We ran r²SCAN+rVV10 on the etch step (*O)3SiF + HF(g) → (*O)2SiF2 + *OH (HF breaking the Si-O back bond; biaxially strained by -2%) on α-cristobalite SiO2(101) surface with 4.9 single silanols/nm² (1.57 nm² supercell) and found that its pre-reaction highest occupied energy level of the slab with respect to vacuum is -8.26 eV, its energy of the lowest unoccupied state of the initial slab, referenced to vacuum is -1.50 eV and its μ_⊥(TS) − μ_⊥(initial surface) per cell, positive toward the vacuum is -0.09 e Å.